Task: estimate the r²SCAN+rVV10 result for Ta3TeSe5 [P3m1].
Answer: heat of formation -0.84 eV/atom

Task: estimate the r²SCAN result for Cs2Nb3TcO12 [R3m].
Answer: heat of formation -2.48 eV/atom

Q: What does HSE06+D3 give for ordered Ta0.5Nb0.5O2Br [Pm]?
A: The heat of formation is -2.26 eV/atom.

Task: estimate the r²SCAN result for LiMgSCl [Pmc21].
Answer: heat of formation -1.83 eV/atom

Task: estimate the r²SCAN+rVV10 result for SrCaSi [Pnma].
Answer: heat of formation -0.56 eV/atom

Q: What does r²SCAN give for BaMg2Se2S [Cmc21]?
A: The heat of formation is -1.74 eV/atom.

Task: estimate the r²SCAN result for Ba2Ni3P3H [P4/mmm].
Answer: heat of formation -0.82 eV/atom

Task: estimate the r²SCAN result for Cu2MgThSe4 [Pm].
Answer: heat of formation -1.12 eV/atom

Task: estimate the r²SCAN result for MgIn2Se4 [Fd-3m].
Answer: heat of formation -0.91 eV/atom

Q: What does optB86b-vdW give for (NO2)H4F5 [I-4]?
A: The heat of formation is -1.26 eV/atom.

Task: estimate the vdW-DF3-opt2 result for LiBrO3·H2O [P1].
Answer: heat of formation -0.83 eV/atom

Q: What does r²SCAN give for NdZnAsO [P4/nmm]?
A: The heat of formation is -2.01 eV/atom.

Q: What does r²SCAN give for BaSr2SiO [Imma]?
A: The heat of formation is -1.43 eV/atom.

Q: What does r²SCAN give for KTi3Bi3Te [Fmmm]?
A: The heat of formation is -0.47 eV/atom.

Q: What does GGA-PBEsol give for CaPb4Er4S11 [C2/m]?
A: The heat of formation is -1.49 eV/atom.

Q: What does HSE give for Li8ZrO6 [R-3]?
A: The heat of formation is -2.28 eV/atom.
Experimentally, it has a formation enthalpy of -3564.8 kJ/mol (298 K).